Q: What does SevenNet-0 (machine-learned potential) give for HfNbN2 (space group P-6m2)?
A: The Hill shear modulus is 130.7 GPa, the isotropic Young's modulus in the Voigt–Reuss–Hill (VRH) scheme is 340.6 GPa, the C11 is 426.9 GPa, the C12 is 165.8 GPa, the C13 is 197.0 GPa and the C33 is 694.5 GPa.